an O vacancy with added NH near the interface of amorphous La2O3 on amorphous SiO2, 1.8 Å into the amorphous La2O3 from interface 1 by HISS (remark: one site in one model; a nearby site is lower; a lower state of another sort isn't counted; not checked against measurements) → binding energy (positive if bound) relative to a free NH radical, charge +1 before and after 3.54 eV
an O vacancy with added NH near the interface of amorphous HfO2 on amorphous In2O3, 2.0 Å into the amorphous HfO2 from interface 1 by HSE (remark: one site in one model; a lower state of another sort isn't counted; a lower structure may be missing; the passivant doesn't stay bonded at the defect; the defect moves or rebonds away from this site; a nearby site is lower; not checked against measurements) → energy released on binding a free NH radical with the Fermi level at the top of the amorphous In₂O₃ valence band 8.53 eV, NH binding energy referenced to the isolated radical (Fermi level at the center of the amorphous In₂O₃ bandgap, positive if favorable) 4.46 eV
O vacancy with added NH near the interface of orthorhombic HfO₂(100) on amorphous SiO₂, 0.7 Å from interface 1, on the orthorhombic HfO₂ side by HSE (remark: one site in one model; a lower state of another sort isn't counted; the passivant doesn't stay bonded at the defect; includes a wider rearrangement of the stack; its depth differs with its charge; not checked against measurements) → binding energy (positive if bound) relative to a free NH radical (Fermi level at the VBM of orthorhombic HfO2) 9.62 eV
O vacancy with added NH near the interface of SiO2 on the polar faces of 4H-SiC, 0.7 Å from interface 2 on the amorphous SiO₂ side, C-face (000-1) 4H-SiC/SiO₂ interface by HISS (remark: one site in one model; not checked against measurements) → binding energy (positive if bound) relative to a free NH radical, charge +1 before and after 5.80 eV, binding energy (positive if bound) relative to a free NH radical, charge 0 before and after 5.00 eV, binding energy (positive if bound) relative to a free NH radical (Fermi level at the VBM of 4H-SiC) 5.54 eV, binding energy (positive if bound) relative to a free NH radical (Fermi level at mid-gap of 4H-SiC) 5.00 eV, binding energy (positive if bound) relative to a free NH radical (Fermi level at the CBM of 4H-SiC) 5.00 eV